First-principles data

DFT (r2SCAN) predicts that N at the (11-24)[1-100] symmetric tilt grain boundary in hcp Ru (interstitial, 3.1 solute atoms per nm²) has a minimum N-Ru distance of 1.90 Å, a net atomic charge of the N solute from Bader analysis of -1.01 e and an increase in normal expansion over the pure, solute-free grain boundary of 0.13 Å.